DFT results

Q: What does SevenNet-l3i5 (machine-learned potential) give for a neutral Pb vacancy (site 2 of 4) in Pb4S3Se (Cmmm) (32-atom cell, from the pure elements)?
A: The defect formation energy is 1.63 eV.